Ni₂Al₃ (P3̄m1), F diffusing interstitially | RPBE on rescaled r²SCAN geometries (remark: not checked against measurements; one hop wasn't confirmed by a DFT saddle, so a barrier may be higher; reaching this path from the most stable site may cost more) | migration barrier for diffusion in three dimensions (without zero-point energy): 3.08 eV | migration barrier for diffusion in three dimensions (with zero-point energy from r2SCAN): 3.06 eV
RuO₂ (P4₂/mnm), F diffusing interstitially | PBEsol on rescaled r²SCAN geometries (remark: not checked against measurements; run without spin, though r2SCAN would give the crystal moments; an unconverged hop may be higher; a lower path may have been missed) | migration barrier for diffusion in three dimensions (without zero-point energy): 1.09 eV | migration barrier for diffusion in three dimensions (with zero-point energy from r2SCAN): 1.07 eV